| Compound | Symmetry | System | Method | Remark | Result |
|---|---|---|---|---|---|
| Pd2B | Pnnm, No. 58 | r²SCAN geometry, c < a < b setting | PBEsol | - | ballistic conductance per unit area across the (001) plane 0.431 ×10¹⁵ S/m²; ballistic conductance per unit area across the (100) plane 0.589 ×10¹⁵ S/m²; ballistic conductance per unit area across the (010) plane 0.868 ×10¹⁵ S/m²; ballistic conductance per unit area across the (110) plane 0.704 ×10¹⁵ S/m²; ballistic conductance per unit area across the (101) plane 0.520 ×10¹⁵ S/m²; ballistic conductance per unit area across the (011) plane 0.551 ×10¹⁵ S/m² |
| nitrogen substituting for oxygen in amorphous In2O3 | - | averaged over sites | HSE06 (relaxed in HSE06) | a learned potential made the glass; not checked against measurements, and a related check on crystals missed | effective U of the defect -0.18 eV |